{"formula": "α-cristobalite SiO2(101) surface with 4.9 single silanol groups/nm²", "case": "reaction O-Zr(NMe2)3* + H2S → O-Zr(NMe2)2(SH)* + HNMe2 (co-reactant's ligand exchange; following O-H* + Zr(NMe2)4 → O-Zr(NMe2)3* + HNMe2; the grafted Zr is bonded to one O and one OH of the surface), lateral cell size 1.63 nm²", "xc": "HSE06-D3(BJ)//r²SCAN+rVV10", "remark": "r2SCAN+rVV10 missed its lab check on barriers; the starting surface has a lower form", "ΔE‡ relative to the adsorbed reactants [eV]": 0.28, "energy of the transition state with respect to the infinitely separated reactants [eV]": -0.24, "Ea,rev (from adsorbed products) [eV]": 0.87, "effective activation barrier E_eff (maximum height of any state above any preceding state, desorption included) [eV]": 0.92}
{"formula": "Si0.5Ge0.5(100)(2×1) with one Cl per dimer atom", "case": "etch step Cl(g) → Cl (on its neighbour Si), with none of the surface's bonds parted (the first reaction of Cl• near the Ge-Si back bond of (*Si)2(*SiCl)GeCl), near the site: one Si atom starts bonded to Si at 2.35, Ge at 2.38, Ge at 2.40, Ge at 2.40 Å, 1.22 nm² cell", "xc": "HSE06-D3(BJ)//r²SCAN+rVV10", "remark": "this method missed its lab check on barriers; another bond may react more easily; its electronic state is in doubt; one random arrangement of the alloy; semilocal DFT tends to lower or remove radicals' barriers; the etchant has already bound at the start; the saddle may be that of another motion", "ETS − EIS [eV]": 0.00}
{"formula": "β-Si3N4(0001) surface with 6.0 NH2 groups and 6.0 NH groups per nm²", "case": "etch step (*N)2(*NH)Si(OCH3) + HF(g) → (*N)2(*NH)SiF + CH3OH(g) (HF replacing OCH3), 1.50 nm² slab model", "xc": "HSE06-D3(BJ)//r²SCAN+rVV10", "remark": "r2SCAN+rVV10 missed its lab check on barriers", "reaction barrier measured from the adsorbed initial state [eV]": 2.13}
{"formula": "H/Ge(110)", "case": "reaction GaCH3(g) + H* → GaH(CH3)* (insertion in a surface bond) at a surface Ge atom, lateral cell area of 1.36 nm²", "xc": "rev-vdW-DF2//r²SCAN+rVV10", "remark": "not checked against measurements", "activation energy with respect to the adsorbed reactant [eV]": 0.36, "TS energy vs. separated reactants [eV]": 0.01, "ΔE‡_rev [eV]": 1.30, "energetic span δE, max(Ej − Ei) with state j after state i [eV]": 0.36}
{"formula": "diamond(001)-(2×1):H", "case": "reaction Cl(g) + H* → HCl(g) (abstraction by a radical) at a surface C atom, lateral cell area of 1.01 nm²", "xc": "rev-vdW-DF2//r²SCAN+rVV10", "remark": "r2SCAN+rVV10 missed its lab check on barriers; no saddle was found", "activation energy with respect to the adsorbed reactant [eV]": 1.04}
{"formula": "hydroxylated monoclinic ZrO2(-111) with 4.5 bridging OH/nm²", "case": "reaction O-H* + TaCl5 → O-TaCl4* + HCl (first ligand exchange), lateral cell area of 1.33 nm²", "xc": "rev-vdW-DF2//r²SCAN+rVV10", "remark": "r2SCAN+rVV10 missed its lab check on barriers; a more strongly bound state lies off this path; the saddle covers only part of the step", "activation energy with respect to the adsorbed reactant [eV]": 0.53}
{"formula": "hydroxylated monoclinic HfO2(-111), with 2.3 terminal OH and 2.3 bridging OH per nm²", "case": "reaction O-H* + AlMeCl2 → O-AlCl2* + CH4 (first ligand exchange), 1.31 nm² cell", "xc": "RPBE//r²SCAN+rVV10", "remark": "r2SCAN+rVV10 missed its lab check on barriers; a barrierless path may exist", "ΔE‡ relative to the adsorbed reactants [eV]": 0.81, "energy of the transition state with respect to the infinitely separated reactants [eV]": -0.50, "Ea,rev (from adsorbed products) [eV]": 1.69}
{"formula": "chlorinated α-Al2O3(0001), with 5.1 terminal Cl and 5.1 bridging OH per nm²", "case": "reaction O-H* + SiH2Cl2 → O-SiH2Cl* + HCl (first ligand exchange), 1.37 nm² cell", "xc": "rev-vdW-DF2//r²SCAN+rVV10", "remark": "r2SCAN+rVV10 missed its lab check on barriers", "ΔE‡ relative to the adsorbed reactants [eV]": 1.95, "energy of the transition state with respect to the infinitely separated reactants [eV]": 1.72, "reverse activation barrier from an intermediate [eV]": 0.38, "effective activation barrier E_eff (maximum height of any state above any preceding state, desorption included) [eV]": 1.95}
{"formula": "fluorinated (111)-oriented slab of bixbyite Y2O3 with 9.3 × 10¹⁴ fluorine atoms per cm²", "case": "etch step HF(g) → F (on 1 Y) + H (on 1 O) (HF splitting its H-F bond, starting over Y and O), A = 1.94 nm² per surface cell", "xc": "r²SCAN+rVV10", "remark": "not checked against measurements; no saddle was found; the barrier from the intact adsorbed state is unknown; the surface has many forms, and lower ones may exist", "ETS − EIS [eV]": 0.00}
{"formula": "hydroxylated wurtzite ZnO(0001) with 5.6 bridging OH/nm²", "case": "reaction OH* + N2H4 → NHNH2* + H2O (surface group's replacement), lateral cell area of 1.08 nm²", "xc": "rev-vdW-DF2//r²SCAN+rVV10", "remark": "not checked against measurements; a more strongly bound state lies off this path; the polar slab has an unscreened field; the product isn't quite the equation's", "activation energy with respect to the adsorbed reactant [eV]": 0.19, "ΔE‡_overall, largest rise from any state to a subsequent one, desorption step included [eV]": 1.13}
{"formula": "H/Si(110) at a coverage of one H on every top-layer Si atom", "case": "etch step (*Si)(*SiH)2SiF + HF(g) + NH3(g) → (*SiH)2SiF2 + *SiH + NH3(g) (HF breaking the Si-Si back bond, with NH3 as the proton's relay), 1.25 nm² slab model", "xc": "HSE06-D3(BJ)//r²SCAN+rVV10", "remark": "r2SCAN+rVV10 missed its lab check on barriers; the saddle may be that of another motion", "reaction barrier measured from the adsorbed initial state [eV]": 1.25, "ETS (relative to separated reactants) [eV]": 0.32, "reverse barrier height measured from the adsorbed product state [eV]": 1.30, "ΔE_overall (maximum of later-state minus earlier-state energy, incl. desorption) [eV]": 1.25}
{"formula": "amorphous SiO_x (x = 1.5) in a supercell of composition Si44O66", "case": "reaction Si-O + NH3 → Si-NH2 + H-O of one molecule with one Si-O bond, for the bond with the lowest-lying transition state identified", "xc": "PBE0-D3(BJ) on r²SCAN+rVV10 geometries", "remark": "barely checked against measurements; the glass is a bond-switching model; probably about 0.2 eV too low, to judge by coupled cluster on molecules", "reaction barrier measured from the molecule's most stable state beside the bond [eV]": 1.07}